Computed values

With HSE06, we obtain for Pb2TiGeO6 (space group P4mm) a calculated least direct gap of 3.10 eV, a calculated band gap with spin-orbit coupling of 2.94 eV and a calculated least direct gap with spin-orbit coupling of 2.94 eV.